{"compound": "Ba3HoInS6", "space_group": "R-3c", "method": "r2SCAN+rVV10", "splitting of the top two valence bands [eV]": 0.00}
{"compound": "Pt2LaSr", "space_group": "P4/mmm", "method": "r2SCAN", "DOS at the Fermi level [per eV per atom]": 0.40}